Crystal; Symmetry; Case; Method; Remark; Surface energy [J/m²]; experiment
trigonal MgCd₂Te₃; P3m1, no. 156; (112̄0)-oriented surface, film 9.3 angstroms in thickness; MACE-MPA-0 (machine-learned potential); -; 0.21; -
NiAs-type RhBi; P63/mmc; (10-10) surface, 7.2 Å film; SevenNet-l3i5 (machine-learned potential); -; 0.67; -
tetragonal AlCu; P4/mmm, no. 123; (110)-oriented surface, film 4.0 angstroms in thickness; r2SCAN; doubtful: it includes the strain energy of another functional's geometry; 1.35; -
zinc blende gallium(III) arsenide; F4̄3m, no. 216; (110)-oriented surface, film 8.0 angstroms in thickness; PBEsol; -; 0.68; surface energy = 0.86 J/m² (zinc-blende, (110) face)
trigonal TiMoN₂; P3̄m1, no. 164; (101̄0)-oriented surface, film 7.4 angstroms in thickness; PBEsol; -; 2.30; -
orthorhombic Mg₂HgZnO₄; Amm2, no. 38; (010)-oriented surface, film 15.9 angstroms in thickness; PBE+D3; doubtful: it includes the strain energy of another functional's geometry; 0.92; -
AuAsTe2; P3m1; (11-20) surface, 7.0 Å film; PBEsol; -; 0.10; -
rhombohedral NiCoSi₄; R3̄m, no. 166; (112̄0)-oriented surface, film 5.7 angstroms in thickness; PBE; -; 1.57; -